First-principles data

formula; functional; remark; log10(k_f/s⁻¹) at 200 °C; log10(k_f/s⁻¹) at 300 °C; log10(k_f/s⁻¹) at 400 °C; 300 °C reverse rate constant per site at unit coverages, log10(k/s⁻¹)
the reaction Ru(EtCp)* → Ru* + (EtCp)* on Ru(0001); harmonic transition-state theory on rev-vdW-DF2; "this method missed its lab check on barriers; DFT didn't follow the whole path"; 2.5; 4.1; 5.3; 4.3